Pb5SSe3Te in I4mm, #107, under uniaxial strain of -2.25% in the [001] direction, other dimensions fixed by PBEsol -> strain energy 4.733 meV per atom, uniaxial normal stress (compression negative) -2.706 GPa
TiO2 in Pna21, #33, under uniaxial strain of +2% in the [010] direction, other dimensions fixed by LDA+U -> strain energy 3.314 meV per atom, uniaxial normal stress (compression negative) 2.167 GPa
BaSr3O4 in Pm-3m, #221, -2% isotropic strain within the (001) plane by PBEsol -> strain energy 9.572 meV per atom, mean biaxial stress (tension positive) -4.319 GPa
SiO2 in C2, -2.4% biaxial strain in the (010) plane, other dimensions held by SevenNet-0+D3(BJ) (machine-learned potential) -> strain energy 4.004 meV per atom, mean biaxial stress (tension positive) -1.830 GPa
Li in Im-3m, -2.4% uniaxial strain along [001] by MEAM (force field) -> strain energy 1.232 meV per atom, uniaxial normal stress (compression negative) -0.119 GPa
rock salt MgSe, -1% isotropic strain within the (001) plane by PET-OMAD-S (machine-learned potential) -> strain energy 1.839 meV per atom, mean biaxial stress (tension positive) -1.501 GPa
Ga2PN in P4/mmm, #123, +2.4% isotropic strain within the (001) plane by LAK (remark: doubtful) -> strain energy 11.30 meV per atom
BaSi6N8O in Imm2, -3.6% biaxial strain in the (001) plane by PBEsol -> strain energy 41.55 meV per atom, mean biaxial stress (tension positive) -15.95 GPa
BaCu2S2 in I41/amd, #141, -3% biaxial strain in (001), no Poisson relaxation by PBEsol -> strain energy 12.78 meV per atom, mean biaxial stress (tension positive) -3.072 GPa
Zn3SSe2 in I-4m2, +2.4% biaxial strain in the (001) plane, other dimensions held by PET-MAD-S 1.6+D3(BJ) (machine-learned potential) -> strain energy 10.79 meV per atom, mean biaxial stress (tension positive) 3.219 GPa
In3Al2As3Sb2 in R3m, #160, +3% isotropic strain within the (10-10) plane by MACE-MPA-0 (machine-learned potential) -> strain energy 13.30 meV per atom, mean biaxial stress (tension positive) 2.344 GPa
AlP in P42/mnm, +1% biaxial strain in the (100) plane by r2SCAN -> strain energy 1.812 meV per atom, mean biaxial stress (tension positive) 1.384 GPa
MnCo4Ga3 in R-3m, #166, -3.6% biaxial strain in (0001), no Poisson relaxation by HISS (remark: doubtful) -> strain energy 30.36 meV per atom, mean biaxial stress (tension positive) -11.19 GPa
open-framework Si (Si24), uniaxial [010] strain of -1.6% by PBEsol -> strain energy 3.112 meV per atom, uniaxial normal stress (compression negative) -2.849 GPa
CdHgZn2S4 in R3m, #160, uniaxial [11-20] strain of -4.5% by Stillinger-Weber (force field) -> strain energy 12.01 meV per atom, uniaxial normal stress (compression negative) -3.267 GPa
MgB2GeO6 in R-3, #148, +3% isotropic strain within the (11-20) plane by LDA -> strain energy 15.65 meV per atom, mean biaxial stress (tension positive) 9.219 GPa
CsRbCaCl4 in I4mm, #107, +2.4% isotropic strain within the (001) plane by r2SCAN -> strain energy 5.316 meV per atom, mean biaxial stress (tension positive) 0.964 GPa
Ge2Si in P3m1, #156, -0.75% isotropic strain within the (0001) plane by PBEsol -> strain energy 1.453 meV per atom, mean biaxial stress (tension positive) -1.436 GPa
AlNbO4 in Cmmm, #65, uniaxial [100] strain of +1.5% by r2SCAN -> strain energy 4.049 meV per atom, uniaxial normal stress (compression negative) 8.704 GPa
BiSbOS2 in P4/nmm, +3% biaxial strain in the (001) plane, other dimensions held by LDA -> strain energy 24.23 meV per atom, mean biaxial stress (tension positive) 6.128 GPa
Ca10CuAg in I4/mmm, #139, -1.2% isotropic strain within the (110) plane by PET-OMat-S (machine-learned potential) -> strain energy 1.393 meV per atom, mean biaxial stress (tension positive) -0.520 GPa
AgCuZnSiSe4 in I-4, +0.5% biaxial strain in the (100) plane by r2SCAN -> strain energy 0.251 meV per atom, mean biaxial stress (tension positive) 0.349 GPa
NaCaLuH6 in P-6, #174, -1.5% biaxial strain in (0001), no Poisson relaxation by r²SCAN+SOC -> strain energy 1.954 meV per atom, mean biaxial stress (tension positive) -2.002 GPa
TaRu5Si4 in P4/mmm, -1.5% biaxial strain in the (110) plane by r2SCAN (remark: doubtful) -> strain energy 7.460 meV per atom
γ-Ge3N4 in Fd-3m, #227, uniaxial [111] strain of +3% by PBEsol+D3(BJ) -> strain energy 13.68 meV per atom, uniaxial normal stress (compression negative) 15.05 GPa
GeSi3 in P-4m2, #115, uniaxial [100] strain of +0.8% by r2SCAN -> strain energy 0.640 meV per atom, uniaxial normal stress (compression negative) 1.317 GPa
Ga2AlNP2 in Imm2, -3% biaxial strain in the (001) plane by PBEsol -> strain energy 16.76 meV per atom, mean biaxial stress (tension positive) -5.377 GPa
scheelite-type BaMoO4 in I41/a, #88, uniaxial [100] strain of +0.8% by r2SCAN -> strain energy 0.171 meV per atom, uniaxial normal stress (compression negative) 0.412 GPa
ScGa2AlN4 in P-4m2, -3% biaxial strain in the (110) plane by r2SCAN -> strain energy 16.42 meV per atom, mean biaxial stress (tension positive) -7.525 GPa
CdCN2 in R-3m, #166, -1.5% isotropic strain within the (11-20) plane by PET-OMat-S (machine-learned potential) -> strain energy 3.269 meV per atom, mean biaxial stress (tension positive) -2.567 GPa
MgSO4 in I-4, #82, uniaxial [001] strain of +0.5% by PBEsol -> strain energy 0.001 meV per atom, uniaxial normal stress (compression negative) 0.079 GPa
MgO, [001], [110] shear strain component = +4.5% by PBEsol -> strain energy 8.540 meV per atom, τ 6.501 GPa